First-principles data

r²SCAN+rVV10 predicts that C2F2Gd4O (P-3m1, No. 164) has a maximum magnetic moment on an individual atom of 6.93 μB, a μ_0M_s of 2.26 T, a Fermi-level spin polarization magnitude of 100 % and a min(E_non-FM) − E_FM of 0.0 meV per magnetic atom. r2SCAN gives Cl2Fe2O7Pb5 (I4/mmm, No. 139) a maximum magnetic moment on an individual atom of 3.64 μB, a μ_0M_s of 0.00 T and a min(E_non-FM) − E_FM of -348 meV per magnetic atom. r2SCAN predicts that GdLaLiSbTe2 (Cmcm, No. 63) has a maximum magnetic moment on an individual atom of 7.03 μB, a μ_0M_s of 0.00 T and a min(E_non-FM) − E_FM of -1 meV per magnetic atom. r²SCAN+U gives Mn4O11Sr4 (Cmmm, No. 65) a maximum magnetic moment on an individual atom of 3.06 μB, a μ_0M_s of 0.72 T, a Fermi-level spin polarization magnitude of 100 % and a min(E_non-FM) − E_FM of 27 meV per magnetic atom.